Calculated properties

Calculations on HCl-mediated Si–N bond cleavage in the SiF3-NHSiH3 cluster model of SiN_x in water (extra explicit H2O: 3, etchant: 1 mol/L, preassociated, mechanism: associative) with PBE0-D3(BJ)/SMD//B3LYP-D4 (remark: this method missed its lab check) yield a Gibbs energy of the product complex relative to the separated reactants (25 °C) of -17.8 kJ/mol.
With r²SCAN with HSE06 band edges, we obtain for an interstitial W atom (W_i) in anosovite-type tritantalum pentanitride (remark: a lower state may be missing; a further charge may be stable) a highest stable charge of 6 e and a lowest stable charge of 1 e.
With r²SCAN+rVV10, we obtain for S-adsorbed Cu(110) (θ = 11.2 S/nm², initially adsorbate-free surface) (lateral cell area of 0.72 nm²) (remark: a rebuilt layer, which a real surface needn't reach; this method missed its lab check on level shifts) a work function of 5.46 eV and a change in work function from the unmodified surface of 0.91 eV.
With LAK on r²SCAN geometries, we obtain for a Zn atom (neighbours O at 1.88, 1.93 and 2.04 Å; H at 1.74 Å; nearest metal Zn at 2.96 Å; 1.74 Å from the defect) at interstitial H (charge 0; as H on metal; nearest metals Zn at 1.7 Å, Zn at 1.7 Å, Ga at 2.8 Å, Zn at 2.8 Å and Zn at 3.1 Å) in amorphous In-Ga-Zn-O (In:Ga:Zn = 1:3:6) (remark: a learned potential made the glass; the structure isn't a minimum in HSE06; the isotropic part lacks core polarization; this form is never the stable one in HSE06) an isotropic ⁶⁷Zn hyperfine coupling of -59.3 MHz, a principal ⁶⁷Zn hyperfine value (smallest in size) of -48.8 MHz, a principal ⁶⁷Zn hyperfine value (middle in size) of -51.8 MHz and a principal ⁶⁷Zn hyperfine value (largest in size) of -77.4 MHz.
With RPBE//rev-vdW-DF2, we obtain for the surface reaction H2O_ads → OH_ads + H_ads on Rh(111) with 9.9 × 10¹⁴ cm⁻² of preadsorbed CO (simulation cell of 1.01 nm² in the surface plane) an activation barrier from the adsorbed reactant of 1.58 eV, a reverse activation barrier from the separately adsorbed products of 0.74 eV, an energy of the transition state relative to the gas-phase reactant of 1.60 eV and an energy of the transition state less that on the clean surface, both relative to the gas of 0.67 eV.
With r²SCAN+rVV10, we obtain for wurtzite Al0.75Sc0.25N containing 16.7 at.% lanthanum relative to total cations ((0001) film, equibiaxial strain -1%, one SQS realization, cell contents Al28Sc12La8N48) a volume per cation site of 25.27 Å³, a c/a ratio of 1.580, a mean internal parameter u of 0.3882 and a mean in-plane stress (positive if tensile) of -2.3 GPa.
Calculations on an In atom (bonded to 5 O; 2.92 Å from the defect) at interstitial H (charge -1; as a hydroxyl; nearest metals Ga at 2.6 Å, In at 2.9 Å, In at 3.0 Å, Ga at 3.8 Å and Zn at 3.8 Å) in InGaZnO4 (amorphous, low density, 4.75 g/cm³) with HSE06 on r²SCAN geometries (remark: such values missed their lab check, which had only other elements; a learned potential made the glass; metals trap two of the electrons, and in HSE06 such forms are almost never as stable as charge +1) yield a quadrupole coupling C_Q of ¹¹⁵In of 152 MHz.
With r²SCAN, we obtain for an O atom (bonded to 1 In and 3 Zn; 3.67 Å from the defect) at interstitial H (charge -1; as a hydroxyl; nearest metals In at 2.3 Å, In at 2.7 Å, Zn at 2.8 Å, In at 2.8 Å and Zn at 3.0 Å) in amorphous ternary oxide containing indium and zinc in a mole ratio of 1 to 1 (remark: such values missed their lab check; a learned potential made the glass; it may ionize in a larger cell; metals trap two of the electrons, and in HSE06 such forms are almost never as stable as charge +1; includes a lasting rearrangement of the glass) a quadrupole coupling C_Q of ¹⁷O of -1.79 MHz and a field-gradient asymmetry η of 0.60.
With PBEsol + Boltzmann transport with a constant relaxation time, we obtain for Y3GaC (Pm-3m, #221) (at the r2SCAN equilibrium geometry) (remark: the same calculation in r2SCAN missed its lab check on Hall coefficients for a constant mean free path; its Fermi surface is small, so slight doping could change this greatly) an ordinary weak-field Hall coefficient at 295 K (negative if electron-like) of -316 ×10⁻¹⁰ m³/C.
With transition-state theory on ωB97M-V//r²SCAN+rVV10, we obtain for tricarbonyl(trimethylenemethane)ruthenium adsorbed on α-cristobalite SiO2(101) with 4.9 Si-H per nm² (1.63 nm² cell) (remark: not checked against measurements) a log10 of the rate constant of molecular desorption in s⁻¹ (150 °C) of 12.6.
Calculations on an O atom (bonded to 3 Ga; 2.35 Å from the defect) at an O vacancy holding one H (charge +1; as H on metal; the missing O was bonded to 3 Ga; nearest metals Ga at 2.0 Å, Ga at 2.2 Å, Ga at 2.7 Å, Ga at 3.0 Å and Ga at 3.3 Å) in amorphous In-Ga oxide (In:Ga = 1:5) with r²SCAN (remark: such values missed their lab check; a learned potential made the glass; includes a lasting rearrangement of the glass) yield a quadrupole coupling C_Q of ¹⁷O of 7.08 MHz and a field-gradient asymmetry η of 0.23.
With harmonic transition-state theory on rev-vdW-DF2, we obtain for the dissociation of adsorbed CNH to adsorbed NH and C on the Ru/Si termination of CsCl-type RuSi(110) (remark: this method missed its lab check on barriers) a log10 of the forward rate constant in s⁻¹ (200 °C) of -8.8, a log10 of the forward rate constant in s⁻¹ (300 °C) of -5.4, a log10 of the forward rate constant in s⁻¹ (400 °C) of -3.0 and a log10 of the backward rate constant in s⁻¹ (300 °C, per site at unit coverages) of -2.0.
With HSE06 (partly with r²SCAN force constants) + T-matrix and Boltzmann transport, we obtain for a B dopant on an Al site (BAl) in wurtzite aluminium nitride (P63mc, #186) (direction-averaged, at a neutral defect density of 1e20 cm^-3) (remark: the same calculation in r2SCAN missed its lab check) a reduction of the lattice thermal conductivity at 300 K of 24 % and an added thermal resistivity at 300 K of 0.95 m K/kW.
With rev-vdW-DF2//r²SCAN+rVV10, we obtain for MoO2Cl2 adsorbed on bare tetragonal W2N(001), of the β-Mo2N type (lateral cell area: 1.46 nm²) (remark: not checked against measurements; its electronic state is in doubt; the slab has a lower form) a molecular adsorption energy (negative if bound) of -6.04 eV.
Calculations on a freestanding 0.23 nm (110) film of moly disilicide (MoSi2) (I4/mmm, #139) (1-atom-thick layer) with PBEsol on rescaled r²SCAN geometries yield a largest atomic magnetic moment of 1.63 μB, a lowest atomic magnetic moment (negative if opposed to the largest) of -0.03 μB and a net sum of the atomic magnetic moments (per 3-atom cell) of 1.57 μB.
Calculations on the gas-phase dissociative ionization e⁻ + GeH2 → GeH + H⁺ + 2 e⁻ with r²SCAN-D4//ωB97X-D3(BJ) (remark: not checked against measurements) yield a thermochemical threshold energy at 0 K of 16.45 eV.